{"compound": "Nb5C2N3", "space_group": "R-3m", "method": "DFT (PBEsol)", "a [Å]": 3.112, "c lattice constant [Å]": 38.37, "calculated density [g/cm³]": 8.210, "average nearest-neighbour interatomic distance [Å]": 2.188, "d_min(C–first shell) [Å]": 2.172, "longest C bond length in the first coordination shell [Å]": 2.174}
{"compound": "Mo3AlC2 MAX phase", "method": "r2SCAN meta-GGA", "a [Å]": 3.049, "c lattice constant [Å]": 18.51, "calculated density [g/cm³]": 7.552, "average nearest-neighbour interatomic distance [Å]": 2.227, "d_min(Mo–first shell) [Å]": 2.089, "longest Mo bond length in the first coordination shell [Å]": 2.191}
{"compound": "ScTaO4", "space_group": "P-4m2", "method": "DFT-LDA", "a [Å]": 3.447, "c lattice constant [Å]": 5.073, "calculated density [g/cm³]": 7.985}
{"compound": "NbVO5", "space_group": "Cm", "system": "-3.6% (001) biaxial strain", "method": "r2SCAN meta-GGA", "a [Å]": 11.84, "cell parameter along the b axis [Å]": 3.570, "c lattice constant [Å]": 4.277, "calculated density [g/cm³]": 4.115, "average nearest-neighbour interatomic distance [Å]": 1.738, "d_min(O–first shell) [Å]": 1.577}